Mn₂Cr₃AlS₈ (space group R3̄m) was studied in GGA-PBEsol, where its net magnetic moment μ equals 0.07 μB/atom.
Within r²SCAN, SiO2 (space group P6222) is found to have a calculated electronic band gap of 6.28 eV. In experiments on SiO2 (amorphous), the band gap is 8.9 eV (approximate).